Computed values

We ran PET-OMat-S (machine-learned potential) on monoclinic Fe$_{3}$CoB$_{4}$ [Pm] (+2% axial strain in the [001] direction) and found that its E$_{strained}$ − E$_{unstrained}$ is 2.369 meV per atom and its uniaxial tensile stress (negative in compression) is 4.819 GPa.